crystal & space group & method & result \\
\hline
WC-type molybdenum monocarbide & - & r²SCAN, from the optical spectrum & Drude plasma frequency 4.17 eV \\
CsGa$_{5}$Te$_{8}$ & I-4m2 & DFT-HSE06 & calculated smallest valence-to-conduction band separation at the same k-point 1.45 eV \\
NbTc$_{4}$Si$_{3}$ & I4/mcm & DFT-r2SCAN & net magnetic moment μ 0.00 μ_B/atom \\
Ba$_{3}$As & C2/m & r²SCAN+rVV10 & compression modulus 13 GPa \\